DFT results

ScGaO3 (space group R3c) / DFT (LDA) (remark: doubtful: it includes the strain energy of another functional's geometry) / energy of mixing from Sc2O3 and Ga2O3 in the R-3c structure 30.04 meV/atom